| Crystal | Symmetry | Method | Result | experiment |
|---|---|---|---|---|
| H2ZnSiO4 | Pm | DFT (PBEsol) | density 4.507 g cm⁻³; average distance from each atom to its closest neighbor 1.355 Å; lattice constant a 4.325 Å; lattice parameter b 2.813 Å; lattice constant c 4.841 Å; conventional unit cell angle β 94.00 deg | - |
| TaC (tantalum(IV) carbide) | F-43m | DFT (PBEsol) | density 11.66 g cm⁻³; average distance from each atom to its closest neighbor 2.074 Å; lattice constant a 4.791 Å; mean bond length between the Ta site and its 4 nearest neighbours 2.074 Å | TaC (fcc, Fm-3m): density 14.5 g/cm³ |
| ordered LiTa0.5Nb0.5S3 | R3 | DFT (PBEsol) | density 4.296 g cm⁻³; average distance from each atom to its closest neighbor 2.374 Å; lattice constant a 6.232 Å; lattice constant c 33.11 Å; mean bond length between the S site and its 4 nearest neighbours 2.490 Å | - |
| cubic gallium(III) antimonide | - | DFT (r2SCAN) | density 5.517 g cm⁻³; average distance from each atom to its closest neighbor 2.655 Å; lattice constant a 6.132 Å; mean bond length between the Ga site and its 4 nearest neighbours 2.655 Å | density 5.6137 g/cm³ (single crystal, 298 K), a = 6.09 Å (single crystal, 300 K) |
| ordered AsGa0.75Al0.25N2 | P3m1 | DFT (PBEsol) | density 4.858 g cm⁻³; average distance from each atom to its closest neighbor 1.949 Å; lattice constant a 3.099 Å; lattice constant c 26.63 Å; mean bond length between the As site and its 4 nearest neighbours 2.255 Å | - |
| Ga2Al3P5 | C2 | DFT (PBEsol) | density 3.064 g cm⁻³; average distance from each atom to its closest neighbor 2.362 Å; lattice constant a 12.21 Å; lattice parameter b 5.459 Å; lattice constant c 8.630 Å; conventional unit cell angle β 135.0 deg | - |
| KZrPBr2 | P-6m2 | DFT (PBEsol) | density 3.458 g cm⁻³; average distance from each atom to its closest neighbor 2.727 Å; lattice constant a 4.376 Å; lattice constant c 9.297 Å; mean bond length between the Zr site and its 5 nearest neighbours 2.593 Å | - |
| NaLiNbO2 | Cm | DFT (PBE) | density 3.975 g cm⁻³; average distance from each atom to its closest neighbor 2.116 Å; lattice constant a 5.075 Å; lattice parameter b 2.947 Å; lattice constant c 8.651 Å; conventional unit cell angle β 90.09 deg | - |